Q: What does r²SCAN give for monoclinic Hf4 Mo1 N4 V1 (space group Cm, No. 8)?
A: The average distance from the Mo site to its 3 nearest neighbors is 2.125 Å.